Simulation summary

1. ZrNiGa (space group P6̄2m): DFT (r2SCAN) elongation ratio of the Wulff shape 1, equilibrium morphology flatness 1.11, dominant facet family's share of the equilibrium crystal shape (ECS) area 50 %, weighted surface energy of the Wulff shape 1.981 J/m², formation energy of a 5 nm nanoparticle -0.452 eV atom⁻¹, equilibrium crystal shape (ECS) sphericity Ψ 0.96
2. Cu₂GeSeS₂ (space group Imm2): r2SCAN+rVV10 elongation ratio of the Wulff shape 1.09, equilibrium morphology flatness 1, dominant facet family's share of the equilibrium crystal shape (ECS) area 25 %, weighted surface energy of the Wulff shape 0.581 J/m², formation energy of a 5 nm nanoparticle -0.292 eV atom⁻¹, equilibrium crystal shape (ECS) sphericity Ψ 0.94
3. zinc carbodiimide (ZnCN₂) (space group I4̄2d): DFT (r2SCAN) elongation ratio of the Wulff shape 2.349, equilibrium morphology flatness 1, dominant facet family's share of the equilibrium crystal shape (ECS) area 74 %, weighted surface energy of the Wulff shape 0.54 J/m², formation energy of a 5 nm nanoparticle -0.083 eV atom⁻¹, equilibrium crystal shape (ECS) sphericity Ψ 0.80
4. Ga₂SiTe (space group I4̄2d): DFT (r2SCAN) elongation ratio of the Wulff shape 1.08, equilibrium morphology flatness 1, dominant facet family's share of the equilibrium crystal shape (ECS) area 32 %, weighted surface energy of the Wulff shape 0.725 J/m², formation energy of a 5 nm nanoparticle -0.052 eV atom⁻¹, equilibrium crystal shape (ECS) sphericity Ψ 0.97
5. DyRhIn (space group P-62m): r2SCAN+rVV10 elongation ratio of the Wulff shape 1, equilibrium morphology flatness 1.05, weighted surface energy of the Wulff shape 1.47 J/m², formation energy of a 5 nm nanoparticle -0.623 eV atom⁻¹, equilibrium crystal shape (ECS) sphericity Ψ 0.96
6. TbAlSi₂O₇ (space group P2₁/c): r2SCAN+rVV10 elongation ratio of the Wulff shape 1.282, equilibrium morphology flatness 1.2, dominant facet family's share of the equilibrium crystal shape (ECS) area 25 %, weighted surface energy of the Wulff shape 1.53 J/m², formation energy of a 5 nm nanoparticle -3.263 eV atom⁻¹, equilibrium crystal shape (ECS) sphericity Ψ 0.92
7. LTT La₂NiO₄: DFT (r2SCAN) elongation ratio of the Wulff shape 1.06, equilibrium morphology flatness 1, dominant facet family's share of the equilibrium crystal shape (ECS) area 42 %, weighted surface energy of the Wulff shape 1.082 J/m², formation energy of a 5 nm nanoparticle -2.853 eV atom⁻¹, equilibrium crystal shape (ECS) sphericity Ψ 0.94
8. Fe₉Co₇ (space group Pm3̄m): DFT (r2SCAN) elongation ratio of the Wulff shape 1, equilibrium morphology flatness 1, weighted surface energy of the Wulff shape 2.828 J/m², formation energy of a 5 nm nanoparticle 0.045 eV atom⁻¹, equilibrium crystal shape (ECS) sphericity Ψ 0.97
9. La₃O₃(PO₄) (space group C2/m): DFT (r2SCAN) elongation ratio of the Wulff shape 1.15, equilibrium morphology flatness 1.02, dominant facet family's share of the equilibrium crystal shape (ECS) area 49 %, weighted surface energy of the Wulff shape 0.77 J/m², formation energy of a 5 nm nanoparticle -3.396 eV atom⁻¹, equilibrium crystal shape (ECS) sphericity Ψ 0.891
10. CaPb₃Se₄ (space group Cmmm): r2SCAN+rVV10 elongation ratio of the Wulff shape 1.01, equilibrium morphology flatness 1.07, weighted surface energy of the Wulff shape 0.423 J/m², formation energy of a 5 nm nanoparticle -0.967 eV atom⁻¹
11. Na₄USe₅ (space group I4/m): DFT (r2SCAN) elongation ratio of the Wulff shape 1.2, equilibrium morphology flatness 1, dominant facet family's share of the equilibrium crystal shape (ECS) area 71 %, weighted surface energy of the Wulff shape 0.26 J/m², formation energy of a 5 nm nanoparticle -1.247 eV atom⁻¹, equilibrium crystal shape (ECS) sphericity Ψ 0.80
12. Cu5S4 (space group I-42m): r2SCAN+rVV10 elongation ratio of the Wulff shape 1, equilibrium morphology flatness 1.04, dominant facet family's share of the equilibrium crystal shape (ECS) area 45 %, weighted surface energy of the Wulff shape 0.699 J/m², formation energy of a 5 nm nanoparticle -0.181 eV atom⁻¹, equilibrium crystal shape (ECS) sphericity Ψ 0.95
13. NiAs-type IrSb: r2SCAN+rVV10 elongation ratio of the Wulff shape 1.27, equilibrium morphology flatness 1, dominant facet family's share of the equilibrium crystal shape (ECS) area 33 %, weighted surface energy of the Wulff shape 1.38 J/m², formation energy of a 5 nm nanoparticle -0.013 eV atom⁻¹, equilibrium crystal shape (ECS) sphericity Ψ 0.95
14. Ca₂Mn₃O₈ (space group C2/m): DFT (r2SCAN) elongation ratio of the Wulff shape 1.189, equilibrium morphology flatness 1.17, dominant facet family's share of the equilibrium crystal shape (ECS) area 39 %, weighted surface energy of the Wulff shape 1.13 J/m², formation energy of a 5 nm nanoparticle -2.417 eV atom⁻¹, equilibrium crystal shape (ECS) sphericity Ψ 0.92
15. Ni₂Ga (space group P6₃/mmc): DFT (r2SCAN) elongation ratio of the Wulff shape 1, equilibrium morphology flatness 1.083, dominant facet family's share of the equilibrium crystal shape (ECS) area 40 %, weighted surface energy of the Wulff shape 1.85 J/m², formation energy of a 5 nm nanoparticle -0.136 eV atom⁻¹, equilibrium crystal shape (ECS) sphericity Ψ 0.97
16. Co₇Ir₃ (space group Amm2): DFT (r2SCAN) elongation ratio of the Wulff shape 1.02, equilibrium morphology flatness 1, weighted surface energy of the Wulff shape 2.317 J/m², formation energy of a 5 nm nanoparticle 0.276 eV atom⁻¹, equilibrium crystal shape (ECS) sphericity Ψ 0.94